Relaxed structures from a DFT study of these cases:
- an O vacancy with added H near the interface of monoclinic HfO2(001) on amorphous SiO2
- an O vacancy near the interface of monoclinic HfO2(001) on amorphous SiO2

They can include metastable forms and reference structures, such as a clean host or a free molecule. Learned potentials proposed many of the starting structures, and made any amorphous part.

A periodic cell (HHf50O177Si39, charge -1), relaxed in r2SCAN:
267
Lattice="11.4649 0 0 0.1224 11.5557 0 0 0 26.6217" pbc="T T T"
O 10.499 1.851 0.12
O 0.543 4.097 0.065
O 2.868 8.664 0.087
O 7.925 8.816 0.095
O 3.45 11.34 0.083
O 1.175 6.744 0.215
O 6.162 4.183 0.314
O 2.777 2.315 0.506
O 9.626 5.315 0.506
O 0.571 9.322 0.523
O 7.449 0.255 0.622
Hf 5.677 11.407 0.677
O 5.438 7.025 0.752
Hf 3.527 6.792 0.95
Hf 9.976 9.027 0.986
Hf 0.779 2.247 1.246
Hf 7.761 4.502 1.268
Hf 9.114 0.802 1.421
Hf 4.724 3.208 1.397
Hf 0.115 5.596 1.599
Hf 2.395 10.114 1.559
O 3.597 4.913 1.746
Hf 6.798 7.999 1.686
O 1.181 0.329 1.776
O 8.303 2.696 1.817
O 5.83 9.74 1.879
O 10.605 7.362 2
O 5.453 1.453 2.358
O 10.115 10.699 2.404
O 7.729 6.18 2.473
O 0.89 3.787 2.559
O 3.268 8.361 2.559
O 8.591 8.687 2.716
O 10.8 1.758 2.752
O 6.279 4.028 2.835
O 1.654 6.281 2.826
O 3.835 10.979 2.785
O 3.527 2.871 3.231
O 10.296 5.126 3.23
O 8.125 0.575 3.29
O 1.232 9.754 3.274
O 5.868 7.595 3.501
Hf 0.193 0.017 3.673
Hf 7.119 2.305 3.712
Hf 2.594 4.632 3.716
Hf 9.463 6.987 3.723
Hf 4.81 9.365 3.76
Hf 3.948 1.07 4.044
Hf 1.75 7.946 4.14
Hf 8.64 10.315 4.111
Hf 10.828 3.369 4.185
Hf 6.291 5.701 4.199
O 1.911 0.812 4.409
O 6.624 10.059 4.448
O 8.825 3.055 4.52
O 4.294 5.404 4.479
O 11.198 7.577 4.558
O 5.838 1.336 5.04
O 1.287 3.657 5.114
O 8.201 5.946 5.135
O 10.523 10.571 5.054
O 3.617 8.274 5.151
O 4.345 10.749 5.349
O 11.122 1.488 5.351
O 6.572 3.801 5.401
O 2.032 6.095 5.42
O 8.915 8.409 5.36
O 3.564 2.058 5.919
O 1.327 8.987 5.919
O 8.247 11.316 5.931
O 10.468 4.389 5.982
O 5.924 6.595 6.067
Hf 1.559 1.76 6.31
Hf 10.813 8.635 6.348
Hf 6.242 10.983 6.308
Hf 8.442 4.079 6.384
Hf 3.889 6.351 6.407
Hf 9.868 0.435 6.735
Hf 3.069 9.677 6.748
Hf 5.272 2.792 6.753
Hf 0.754 5.076 6.825
Hf 7.66 7.37 6.812
O 2.1 11.473 7.042
O 8.934 2.256 7.144
O 6.664 9.141 7.078
O 4.325 4.545 7.153
O 11.266 6.864 7.223
O 6.17 1.063 7.672
O 1.592 3.348 7.737
O 3.964 7.974 7.748
O 10.844 10.289 7.656
O 8.536 5.663 7.815
O 4.738 10.547 7.938
O 0.051 1.291 7.968
O 6.97 3.642 8.009
O 2.398 5.917 8.046
O 9.31 8.223 7.998
O 8.784 0.105 8.527
O 1.966 9.347 8.491
O 4.254 2.46 8.589
O 11.113 4.731 8.661
O 6.664 7.092 8.699
Hf 7.839 1.885 8.906
Hf 1.048 11.126 8.896
Hf 5.612 8.834 8.957
Hf 3.284 4.218 9.1
Hf 10.185 6.549 9.072
Hf 4.664 0.612 9.316
Hf 0.128 2.897 9.382
Hf 2.462 7.582 9.434
Hf 9.343 9.834 9.364
Hf 7.032 5.249 9.504
O 2.672 0.271 9.677
O 7.343 9.591 9.707
O 5.032 5.041 9.781
O 9.581 2.436 9.882
O 0.429 7.223 9.874
O 11.225 10.126 10.228
O 6.556 0.86 10.275
O 1.957 3.113 10.322
O 4.373 7.828 10.367
O 7.273 3.309 10.538
O 8.974 5.406 10.533
O 5.107 10.279 10.527
O 0.416 0.971 10.574
O 2.553 5.873 10.661
O 9.567 7.991 10.651
O 4.289 1.627 11.126
O 2.07 8.83 11.106
O 8.934 10.963 11.149
O 11.236 3.798 11.303
Hf 9.234 3.586 11.548
O 6.678 6.042 11.491
Hf 2.274 1.172 11.566
Hf 4.514 5.776 11.65
Hf 7.013 10.499 11.588
Hf 0.089 8.261 11.709
Hf 6.088 2.237 11.83
Hf 3.835 9.402 11.887
Hf 10.726 11.492 11.862
Hf 1.677 4.546 11.966
Hf 8.326 7.058 12.215
O 7.467 8.774 12.349
O 3.008 11.098 12.354
O 5.033 3.825 12.717
O 9.627 1.587 12.807
O 10.4 6.799 12.844
O 10.934 9.791 12.767
O 7.162 0.716 12.889
O 2.499 2.8 12.924
O 7.664 3.119 13.044
O 1.333 7.303 13.019
O 4.018 7.694 13.035
O 5.459 10.466 13.104
O 0.671 0.619 13.181
O 3.077 5.449 13.345
O 9.696 4.489 13.436
Si 8.246 1.715 13.639
Si 3.951 2.991 13.62
O 4.743 1.516 13.68
Si 11.12 5.479 13.7
Si 2.719 6.991 13.741
H 8.954 4.692 14.028
O 8.082 6.71 14.217
Si 5.162 11.533 14.274
O 1.644 9.855 14.369
Si 0.857 11.298 14.525
O 3.757 3.416 15.131
O 3.965 10.942 15.149
O 10.832 10.996 15.152
O 8.192 1.701 15.267
O 2.532 7.491 15.29
O 6.17 0.2 15.406
O 11.007 5.453 15.388
O 9.082 8.909 15.353
Si 8.322 7.478 15.604
Si 1.688 8.834 15.643
O 1.58 0.495 15.718
O 0.132 8.591 15.987
Si 10.371 9.659 15.962
Si 6.886 1.379 16.226
Si 2.931 11.183 16.348
O 5.983 2.736 16.394
O 6.932 7.768 16.372
Si 4.601 3.604 16.478
O 4.791 5.201 16.642
O 9.149 6.612 16.72
O 2.402 9.712 16.829
Si 10.513 5.772 16.901
O 3.523 0.438 17.542
O 10.046 10.121 17.469
O 3.618 3.097 17.647
O 4.688 7.739 17.567
O 7.219 0.805 17.705
O 0.187 6.639 17.656
Si 6.224 8.284 17.711
Si 4.255 6.19 17.818
O 6.481 9.869 17.814
O 10.246 4.556 18.014
O 2.681 6.061 18.076
Si 3.155 1.762 18.405
O 1.571 1.741 18.673
Si 7.084 11.082 18.7
Si 1.275 6.349 18.797
Si 10.081 10.524 19.018
O 5.029 5.65 19.133
O 6.743 7.657 19.134
O 10.855 0.292 19.254
O 8.513 10.75 19.419
Si 10.792 4.308 19.556
O 0.757 5.079 19.664
O 1.393 7.64 19.741
Si 0.425 1.416 19.771
O 4.014 1.745 19.755
O 5.943 11.342 19.821
O 11.015 2.756 19.929
O 10.792 9.348 19.886
Si 6.178 6.394 19.975
O 7.387 5.379 20.247
Si 0.754 8.885 20.514
O 1.864 10.077 20.46
Si 4.864 0.753 20.692
O 9.814 4.837 20.752
O 1.192 0.951 21.145
O 5.476 6.772 21.399
O 5.916 1.649 21.521
Si 8.375 4.98 21.46
Si 2.225 11.211 21.574
O 3.833 11.518 21.557
O 5.254 4.146 21.944
O 7.799 3.574 22.105
O 0.526 8.494 22.072
Si 6.298 2.971 22.354
Si 5.066 5.661 22.507
O 8.345 6.182 22.583
O 1.731 10.613 23.02
O 3.584 5.803 23.079
Si 0.745 9.351 23.424
O 6.062 5.817 23.771
O 6.092 2.476 23.894
Si 7.45 6.603 23.901
O 10.781 9.851 23.962
O 7.148 8.162 24.2
O 10.106 0.728 24.348
O 11.236 3.004 24.43
O 1.751 4.646 24.364
O 8.277 10.412 24.497
O 3.544 1.459 24.587
Si 3.253 5.181 24.552
O 1.326 8.415 24.602
O 10.774 5.535 24.76
Si 9.797 10.786 24.817
Si 4.838 2.443 24.901
O 4.197 3.914 24.93
Si 0.366 4.368 25.076
Si 11.09 1.628 25.219
O 8.2 6.02 25.21
Si 7.272 9.394 25.278
O 1.129 1.072 25.65
O 3.453 6.249 25.687
O 5.941 10.184 25.702
Si 9.709 6.23 25.756
Si 2.761 1.112 25.972
O 10.147 7.744 25.995
Si 1.366 8.23 26.204
O 5.235 1.845 26.37
O 9.962 10.778 26.431

A periodic cell (HHf50O177Si39, charge -1), relaxed in r2SCAN:
267
Lattice="11.4649 0 0 0.1224 11.5557 0 0 0 26.6217" pbc="T T T"
O 10.5 1.831 0.111
O 0.533 4.083 0.061
O 2.869 8.651 0.079
O 7.928 8.818 0.097
O 3.451 11.327 0.079
O 1.169 6.733 0.204
O 6.163 4.172 0.307
O 2.778 2.302 0.506
O 9.634 5.304 0.515
O 0.577 9.311 0.515
O 7.452 0.243 0.628
Hf 5.676 11.401 0.689
O 5.441 7.013 0.757
Hf 3.529 6.784 0.955
Hf 9.982 9.019 0.979
Hf 0.78 2.238 1.238
Hf 7.763 4.493 1.259
Hf 9.118 0.793 1.416
Hf 4.731 3.2 1.394
Hf 2.401 10.104 1.549
Hf 0.124 5.587 1.595
O 3.604 4.901 1.74
Hf 6.81 7.986 1.681
O 1.182 0.317 1.767
O 8.31 2.689 1.812
O 5.844 9.726 1.877
O 10.616 7.354 1.995
O 5.468 1.447 2.36
O 10.124 10.692 2.396
O 7.742 6.17 2.469
O 0.904 3.779 2.553
O 3.281 8.358 2.553
O 10.81 1.754 2.749
O 8.602 8.679 2.712
O 6.29 4.022 2.83
O 1.674 6.279 2.814
O 3.854 10.975 2.766
O 3.546 2.866 3.231
O 10.32 5.123 3.241
O 8.144 0.572 3.294
O 1.247 9.747 3.272
O 5.886 7.589 3.501
Hf 0.205 0.011 3.666
Hf 7.137 2.303 3.711
Hf 2.608 4.625 3.708
Hf 9.477 6.981 3.719
Hf 4.826 9.358 3.75
Hf 3.969 1.062 4.034
Hf 1.763 7.939 4.134
Hf 8.655 10.305 4.105
Hf 10.846 3.361 4.185
Hf 6.308 5.692 4.194
O 1.929 0.809 4.39
O 6.638 10.058 4.439
O 8.843 3.057 4.515
O 4.308 5.403 4.47
O 11.214 7.57 4.552
O 5.858 1.327 5.037
O 10.537 10.56 5.045
O 1.306 3.648 5.106
O 8.219 5.937 5.127
O 3.634 8.264 5.143
O 11.14 1.475 5.344
O 4.358 10.743 5.336
O 6.588 3.795 5.398
O 2.045 6.081 5.415
O 8.932 8.401 5.354
O 3.588 2.047 5.912
O 1.346 8.97 5.918
O 8.264 11.298 5.935
O 10.495 4.361 6.008
O 5.943 6.585 6.062
Hf 1.585 1.753 6.29
Hf 10.831 8.622 6.344
Hf 6.258 10.979 6.301
Hf 8.461 4.071 6.384
Hf 3.907 6.349 6.396
Hf 9.88 0.424 6.725
Hf 3.091 9.67 6.734
Hf 5.293 2.785 6.752
Hf 0.783 5.067 6.828
Hf 7.681 7.362 6.803
O 2.111 11.462 7.019
O 8.945 2.242 7.133
O 4.338 4.54 7.142
O 6.679 9.134 7.064
O 11.279 6.84 7.217
O 10.867 10.281 7.643
O 6.19 1.058 7.67
O 1.612 3.33 7.72
O 3.988 7.97 7.742
O 8.568 5.662 7.795
O 4.755 10.544 7.926
O 0.072 1.287 7.957
O 7.001 3.639 8.01
O 2.419 5.92 8.033
O 9.331 8.219 7.99
O 8.83 0.113 8.539
O 1.996 9.348 8.48
O 4.275 2.466 8.582
O 6.686 7.087 8.691
O 11.183 4.722 8.75
Hf 7.877 1.89 8.922
Hf 5.643 8.835 8.949
Hf 1.081 11.116 8.881
Hf 3.308 4.236 9.086
Hf 10.21 6.545 9.077
Hf 4.698 0.611 9.299
Hf 0.131 2.84 9.354
Hf 2.508 7.592 9.432
Hf 9.367 9.823 9.355
Hf 7.066 5.249 9.493
O 2.69 0.303 9.648
O 7.371 9.593 9.686
O 5.066 5.028 9.784
O 9.588 2.515 9.874
O 0.485 7.203 9.869
O 11.247 10.141 10.209
O 6.581 0.851 10.274
O 1.919 3.26 10.323
O 4.414 7.848 10.366
O 9.016 5.39 10.463
O 5.135 10.291 10.518
O 0.446 0.985 10.554
O 7.237 3.304 10.558
O 2.684 5.87 10.616
O 9.638 7.971 10.649
O 4.292 1.645 11.092
O 2.099 8.87 11.088
O 8.955 10.946 11.149
Hf 2.31 1.203 11.549
O 11.256 3.493 11.537
O 6.743 5.976 11.507
Hf 9.075 3.637 11.633
Hf 7.047 10.437 11.603
Hf 4.607 5.764 11.668
Hf 0.11 8.258 11.688
Hf 6.089 2.175 11.847
Hf 10.74 11.494 11.835
Hf 3.86 9.423 11.877
Hf 1.727 4.719 11.999
H 11.363 2.833 12.243
Hf 8.411 6.967 12.321
O 7.5 8.705 12.293
O 3.014 11.127 12.335
O 5.055 3.805 12.69
O 1.461 7.048 12.728
O 11.003 9.823 12.742
O 9.63 1.608 12.822
O 7.192 0.642 12.911
O 2.502 2.833 12.904
O 10.467 7.003 12.988
O 4.041 7.723 13.035
O 7.61 3.044 13.082
O 9.495 4.817 13.127
O 5.461 10.453 13.105
O 0.67 0.678 13.16
O 3.198 5.431 13.395
O 4.745 1.511 13.646
Si 3.954 3.008 13.603
Si 8.246 1.664 13.669
Si 10.944 5.464 13.687
Si 2.747 6.97 13.685
O 8.029 6.868 14.276
O 1.606 9.865 14.323
Si 5.156 11.532 14.267
Si 0.836 11.325 14.49
O 3.783 3.394 15.126
O 3.939 10.95 15.12
O 10.801 11.047 15.101
O 2.394 7.485 15.189
O 8.198 1.647 15.294
O 6.136 0.205 15.422
O 10.793 5.341 15.373
O 8.997 9.044 15.451
Si 1.622 8.848 15.601
O 1.559 0.487 15.703
Si 8.288 7.577 15.673
O 11.534 8.649 15.974
Si 10.337 9.752 15.978
Si 6.877 1.368 16.245
Si 2.91 11.171 16.327
O 5.989 2.731 16.417
O 6.884 7.791 16.435
Si 4.601 3.587 16.487
O 4.784 5.182 16.671
O 9.153 6.738 16.778
O 2.384 9.689 16.78
Si 10.438 5.769 16.888
O 3.485 0.409 17.541
O 0.221 6.58 17.538
O 10.114 10.27 17.482
O 3.596 3.064 17.633
O 4.64 7.729 17.602
O 7.197 0.798 17.727
Si 4.245 6.168 17.846
Si 6.162 8.303 17.759
O 6.4 9.891 17.844
O 10.165 4.607 18.061
O 2.674 6.022 18.091
Si 3.126 1.738 18.402
O 1.542 1.72 18.686
Si 1.25 6.365 18.745
Si 7.05 11.082 18.724
Si 10.062 10.572 19.051
O 5.024 5.646 19.165
O 6.689 7.696 19.186
O 10.791 0.348 19.371
O 8.481 10.726 19.422
Si 10.757 4.357 19.581
O 1.361 7.7 19.636
O 0.705 5.154 19.673
Si 0.41 1.454 19.816
O 3.988 1.727 19.75
O 10.768 9.373 19.891
O 5.931 11.345 19.863
O 11.032 2.813 19.954
Si 6.154 6.413 20.011
O 7.377 5.415 20.281
Si 0.743 8.907 20.483
O 1.838 10.115 20.451
Si 4.839 0.759 20.71
O 9.799 4.861 20.8
O 1.193 0.989 21.182
O 5.45 6.786 21.433
O 5.885 1.668 21.532
Si 8.357 4.997 21.492
Si 2.205 11.229 21.585
O 3.814 11.526 21.582
O 5.239 4.157 21.961
O 0.549 8.478 22.04
O 7.781 3.583 22.117
Si 6.282 2.982 22.366
Si 5.045 5.667 22.533
O 8.326 6.184 22.628
O 1.708 10.607 23.02
O 3.56 5.801 23.094
Si 0.737 9.329 23.403
O 6.036 5.815 23.803
O 6.089 2.483 23.906
Si 7.425 6.599 23.938
O 10.762 9.812 23.934
O 7.127 8.159 24.222
O 10.123 0.7 24.332
O 11.23 2.985 24.425
O 1.732 4.644 24.369
O 8.271 10.408 24.493
O 3.547 1.446 24.586
Si 3.235 5.171 24.563
O 1.32 8.401 24.59
O 10.744 5.512 24.757
Si 9.799 10.762 24.8
Si 4.833 2.436 24.906
O 4.176 3.901 24.94
Si 0.346 4.353 25.073
Si 11.093 1.606 25.211
O 8.175 6.017 25.252
Si 7.267 9.398 25.285
O 1.132 1.06 25.647
O 3.447 6.237 25.697
O 5.938 10.189 25.709
Si 9.699 6.218 25.765
Si 2.763 1.1 25.971
O 10.143 7.731 25.994
Si 1.368 8.218 26.193
O 5.233 1.834 26.374
O 9.969 10.758 26.415

A periodic cell (HHf50O177Si39, charge -1), relaxed in r2SCAN:
267
Lattice="11.4649 0 0 0.1224 11.5557 0 0 0 26.6217" pbc="T T T"
O 10.504 1.831 0.111
O 0.541 4.082 0.061
O 2.873 8.65 0.08
O 7.929 8.815 0.096
O 3.457 11.327 0.082
O 1.176 6.733 0.203
O 6.162 4.172 0.309
O 2.782 2.303 0.504
O 9.632 5.299 0.508
O 0.578 9.309 0.513
O 7.454 0.239 0.623
Hf 5.679 11.398 0.688
O 5.443 7.013 0.75
Hf 3.533 6.78 0.951
Hf 9.983 9.015 0.98
Hf 0.783 2.232 1.24
Hf 7.764 4.488 1.26
Hf 9.12 0.788 1.416
Hf 4.73 3.196 1.397
Hf 0.124 5.583 1.595
Hf 2.402 10.098 1.554
O 3.604 4.899 1.744
Hf 6.807 7.985 1.683
O 1.189 0.315 1.772
O 8.307 2.681 1.809
O 5.838 9.725 1.878
O 10.615 7.349 1.993
O 5.462 1.439 2.357
O 10.123 10.685 2.396
O 7.736 6.165 2.465
O 0.901 3.771 2.554
O 3.277 8.347 2.556
O 10.808 1.744 2.746
O 8.601 8.671 2.711
O 6.286 4.014 2.829
O 1.665 6.267 2.825
O 3.846 10.964 2.78
O 3.538 2.856 3.233
O 10.31 5.113 3.226
O 8.137 0.562 3.289
O 1.241 9.737 3.269
O 5.878 7.58 3.499
Hf 0.201 0.002 3.667
Hf 7.13 2.292 3.708
Hf 2.602 4.616 3.717
Hf 9.474 6.972 3.716
Hf 4.82 9.349 3.759
Hf 3.958 1.053 4.044
Hf 1.762 7.931 4.14
Hf 8.648 10.299 4.107
Hf 10.841 3.354 4.179
Hf 6.298 5.684 4.192
O 1.921 0.792 4.405
O 6.633 10.045 4.442
O 8.836 3.046 4.508
O 4.302 5.389 4.477
O 11.21 7.559 4.552
O 5.851 1.318 5.037
O 10.533 10.554 5.047
O 1.299 3.639 5.111
O 8.208 5.93 5.121
O 3.631 8.253 5.152
O 11.133 1.47 5.342
O 4.355 10.73 5.349
O 6.581 3.781 5.394
O 2.046 6.08 5.432
O 8.926 8.391 5.351
O 3.578 2.033 5.921
O 1.34 8.976 5.912
O 8.257 11.289 5.931
O 10.481 4.372 5.979
O 5.933 6.568 6.065
Hf 1.57 1.738 6.307
Hf 10.825 8.618 6.342
Hf 6.254 10.962 6.309
Hf 8.453 4.062 6.375
Hf 3.903 6.328 6.413
Hf 9.88 0.415 6.729
Hf 5.293 2.763 6.747
Hf 3.082 9.652 6.75
Hf 0.762 5.058 6.829
Hf 7.672 7.352 6.8
O 2.119 11.452 7.042
O 8.94 2.235 7.125
O 4.329 4.513 7.146
O 6.661 9.114 7.066
O 11.291 6.854 7.221
O 6.177 1.039 7.67
O 1.61 3.324 7.731
O 10.86 10.266 7.652
O 8.548 5.651 7.79
O 3.974 7.947 7.754
O 4.748 10.524 7.944
O 0.065 1.266 7.954
O 6.985 3.624 8.003
O 9.318 8.207 7.983
O 2.413 5.884 8.083
O 8.807 0.089 8.522
O 1.975 9.318 8.489
O 4.271 2.434 8.593
O 11.133 4.721 8.654
O 6.675 7.071 8.694
Hf 7.875 1.871 8.909
Hf 1.061 11.104 8.889
Hf 5.627 8.809 8.955
Hf 3.291 4.17 9.08
Hf 10.196 6.543 9.072
Hf 4.686 0.583 9.32
Hf 0.115 2.877 9.374
Hf 9.353 9.809 9.36
Hf 7.06 5.231 9.489
Hf 2.467 7.562 9.455
O 2.69 0.246 9.681
O 7.349 9.597 9.677
O 5.025 5.034 9.773
O 9.593 2.427 9.862
O 0.449 7.2 9.89
O 11.234 10.117 10.227
O 6.574 0.841 10.27
O 1.968 3.104 10.319
O 4.395 7.797 10.381
O 7.274 3.297 10.534
O 8.983 5.404 10.462
O 5.119 10.258 10.535
O 0.433 0.952 10.553
O 9.593 7.985 10.635
O 2.559 5.895 10.772
O 2.093 8.845 11.095
O 8.942 10.941 11.147
O 4.301 1.602 11.15
O 11.26 3.736 11.285
O 6.694 5.965 11.489
Hf 2.28 1.147 11.555
Hf 9.221 3.618 11.61
Hf 4.558 5.76 11.61
Hf 7.036 10.438 11.597
Hf 11.545 8.305 11.699
Hf 6.129 2.21 11.81
Hf 10.721 11.523 11.847
Hf 3.854 9.387 11.887
Hf 1.617 4.521 11.962
Hf 8.371 6.958 12.27
O 7.465 8.692 12.266
O 3.023 11.079 12.368
O 5.017 3.779 12.728
O 9.623 1.591 12.832
O 10.969 9.85 12.775
O 7.164 0.66 12.901
O 2.493 2.788 12.934
O 10.424 6.959 12.898
O 1.361 7.337 12.997
O 7.617 3.059 13.052
O 4.018 7.644 13.05
O 5.47 10.39 13.133
O 0.689 0.655 13.158
O 9.534 4.745 13.17
Si 3.97 2.875 13.586
O 2.974 5.474 13.632
Si 10.958 5.471 13.632
O 4.712 1.428 13.742
Si 8.231 1.685 13.654
Si 2.682 7.119 13.806
O 8.032 6.868 14.243
Si 5.172 11.443 14.311
H 3.186 4.915 14.419
O 1.619 9.891 14.405
Si 0.866 11.356 14.516
O 3.758 3.497 15.058
O 3.988 10.838 15.2
O 10.847 11.09 15.172
O 8.178 1.671 15.282
O 10.908 5.371 15.331
O 6.176 0.152 15.435
O 2.497 7.584 15.35
O 9.028 9.053 15.393
Si 8.324 7.584 15.628
O 1.646 0.559 15.67
Si 1.621 8.91 15.706
O 11.533 8.671 16.035
Si 10.335 9.773 15.989
Si 6.869 1.363 16.229
O 5.934 2.713 16.351
O 6.941 7.799 16.435
Si 2.938 11.205 16.356
Si 4.587 3.613 16.453
O 4.751 5.216 16.61
O 9.214 6.743 16.713
Si 10.502 5.782 16.841
O 2.324 9.788 16.892
O 3.545 0.468 17.534
O 0.284 6.579 17.51
O 10.024 10.255 17.491
O 3.568 3.107 17.587
O 4.688 7.754 17.592
O 7.183 0.843 17.73
Si 4.28 6.198 17.828
Si 6.217 8.32 17.754
O 6.454 9.906 17.842
O 10.205 4.63 18.023
O 2.722 6.058 18.136
Si 3.145 1.782 18.396
O 1.565 1.729 18.677
Si 7.052 11.119 18.727
Si 1.276 6.384 18.75
O 5.106 5.629 19.093
Si 10.045 10.597 19.053
O 6.728 7.707 19.185
O 10.809 0.361 19.318
O 8.476 10.797 19.456
Si 10.774 4.374 19.552
O 1.344 7.724 19.632
O 4.017 1.803 19.738
O 0.725 5.166 19.664
Si 0.415 1.467 19.791
O 5.901 11.367 19.835
O 11.038 2.826 19.913
O 10.756 9.404 19.899
Si 6.188 6.412 19.989
O 7.404 5.416 20.277
O 1.833 10.136 20.445
Si 0.734 8.932 20.483
Si 4.838 0.799 20.695
O 9.818 4.866 20.778
O 1.174 1.006 21.17
O 5.437 6.773 21.39
O 5.909 1.673 21.522
Si 8.382 5.001 21.488
O 3.677 0.019 21.554
Si 2.196 11.253 21.577
O 5.252 4.154 21.947
O 0.549 8.497 22.038
O 7.8 3.591 22.118
Si 6.3 2.986 22.364
Si 5.051 5.666 22.51
O 8.351 6.194 22.617
O 1.711 10.625 23.013
O 3.57 5.799 23.082
Si 0.743 9.343 23.405
O 6.052 5.826 23.769
O 6.098 2.482 23.899
Si 7.441 6.605 23.924
O 10.768 9.821 23.937
O 7.138 8.163 24.214
O 10.124 0.705 24.335
O 11.24 2.986 24.424
O 1.74 4.644 24.363
O 8.275 10.41 24.494
O 3.552 1.446 24.585
Si 3.244 5.172 24.553
O 1.33 8.413 24.588
O 10.754 5.511 24.755
Si 9.801 10.767 24.804
Si 4.84 2.436 24.903
O 4.188 3.902 24.924
Si 0.357 4.353 25.073
Si 11.098 1.608 25.212
O 8.182 6.014 25.236
Si 7.271 9.398 25.284
O 1.137 1.057 25.647
O 3.454 6.237 25.688
O 5.94 10.185 25.706
Si 9.703 6.215 25.76
Si 2.769 1.099 25.971
O 10.146 7.729 25.99
Si 1.373 8.219 26.192
O 5.238 1.835 26.371
O 9.971 10.759 26.418
